## wurtzite gallium nitride, P_N-Fe_Ga pair, charge -1, spin 2, about Cs symmetry, nucleus: Ga with 4 N at 1.91 to 1.96 Å, 3.14 Å from the atom with the most spin, mean of 2 alike
PBEsol on HSE06 geometries results
⁶⁹Ga quadrupole coupling constant: -11.1 MHz
net unpaired spin inside the atomic Voronoi polyhedron: 0.011 electrons